DFT results

- HCHO* → HCO* + H* on Rh(111) precovered with 6.0 Cl/nm², cell cross-section 1.01 nm^2: RPBE//rev-vdW-DF2 (remark: not checked against measurements) reaction energy with each species adsorbed separately -0.26 eV
- Ir–hfac bond scission in Ir(hfac)* on iridium(100), leaving Ir* and hfac*, hfac: hexafluoroacetylacetonate: r²SCAN+rVV10//rev-vdW-DF2 (remark: this method puts whole depositions too far uphill) reaction energy with each species adsorbed separately -0.05 eV